r2SCAN+rVV10 on rescaled r2SCAN geometries gives a boron interstitial defect in Ta₄N₅ [I4/m] (minimum-energy position, CN = 3 (B–N), via dissociation of B₂H₆ into dissolved B and free H₂) (remark: not checked against measurements) a solution energy without ZPE correction of 2.95 eV and a ZPE-corrected solution energy (ZPE from r2SCAN) of 2.65 eV.

PBEsol on r2SCAN geometries predicts that interstitial V in TiB2 [P6/mmm] (remark: not checked against measurements; may not be converged with the cell's size) has a solution energy of V relative to bulk V of 9.78 eV.

r2SCAN+rVV10 on rescaled r2SCAN geometries predicts that O trapped at a vacancy of Ti in Ti2CN [I41/amd] (O next to 5 Ti, host C displaced off the lattice sites, including the vacancy's formation, O taken from H2O with release of H2, removed Ti referred to the pure element) (remark: not checked against measurements) has a solution energy without ZPE correction of 4.71 eV and a ZPE-corrected solution energy (ZPE from r2SCAN) of 4.48 eV.

r2SCAN meta-GGA gives Rh on Ta's site in TaN [P-62m] (the lowest of the inequivalent sites, rich limits set by the pure elements or spontaneous vacancies, ignoring other compounds) (remark: not checked against measurements; may not be converged with the cell's size) a Rh impurity formation energy in the Ta-rich limit, referenced to bulk Rh of 3.38 eV and a Rh impurity formation energy in the N-rich limit, referenced to bulk Rh of 0.68 eV.

RPBE on rescaled r2SCAN geometries predicts that a fluorine interstitial defect in MoP [P-6m2] (lowest-energy site, F coordinated by 3 Mo and 6 P, relative to gas-phase F₂) (remark: not checked against measurements) has a solution energy without ZPE correction of 1.37 eV and a ZPE-corrected solution energy (ZPE from r2SCAN) of 1.42 eV.

RPBE on r2SCAN geometries gives magnesium at the zirconium position in ZrSi₂ [Cmcm] (remark: not checked against measurements) a heat of solution of magnesium (references: bulk Mg and bulk Zr) of 2.71 eV.

optB86b-vdW on r2SCAN geometries predicts that Re on Ir's site in IrAl [Pm-3m] (remark: not checked against measurements; may not be converged with the cell's size) has a heat of solution of rhenium (references: bulk Re and bulk Ir) of 0.85 eV.

PBEsol on r2SCAN geometries gives interstitial Y in amorphous Cu₅₀Zr₅₀ (geometry-optimized from the largest cavities, site average) (remark: not checked against measurements; a learned potential made the glass) a solution energy relative to bulk Y of 0.85 eV.